According to HSE06 on r²SCAN geometries, an O atom (bonded to 2 In and 1 Zn; to 3 In and 2 Zn without the defect; 3.19 Å from the defect) at an O vacancy (charge +2; the missing O was bonded to 3 In and 1 Zn; nearest metals In at 1.8 Å, Zn at 2.2 Å, In at 2.4 Å, In at 2.6 Å and Zn at 3.3 Å) in InGaZnO4 (amorphous, quench rate = 270 K/ps) (remark: such values missed their lab check; a learned potential made the glass; includes a lasting rearrangement of the glass) has a ¹⁷O quadrupole coupling constant (C_Q) of 3.57 MHz.